Simulation summary

Calculations on pyrochlore lead pyrotantalate in Fd-3m (at 3 GPa) with AM05 (remark: doubtful) yield a hole mass (harmonic mean over directions) of 1.877 m_e. With optB88-vdW, we obtain for rhombohedral LiAgCl2 in R-3m a volume of 20 Å³/atom. With PET-OMAD-S (machine-learned potential), we obtain for NaTi2CP in P4mm a volume of 19 Å³/atom. Calculations on rhombohedral Ga4I7 in R-3m with LDA (remark: doubtful: it includes the strain energy of another functional's geometry) yield a formation energy of -0.6 eV/atom. With PBE, we obtain for orthorhombic W2MoO9 in Cmmm (-1.5% biaxial strain in the (010) plane) a calculated band gap of 0.3 eV. With EAM (force field), we obtain for Fe8CoNi3 in P-3m1 a shear modulus (Hill average) of 39.62 GPa, a Young's modulus (Hill average) of 108.3 GPa, an elastic constant C11 of 240.7 GPa, an elastic constant C12 of 100.5 GPa, an elastic constant C13 of 67.14 GPa and an elastic constant C33 of 263.5 GPa. Calculations on tetragonal CdZnTe2 in P-4m2 (+2.4% biaxial strain in the (110) plane, other dimensions held) with PBE0@PBE yield a calculated band gap of 2.1 eV. With WC, we obtain for La3Ir2 in R-3 a density of states within about 0.4 eV of the Fermi level of 0.807 states/eV per atom.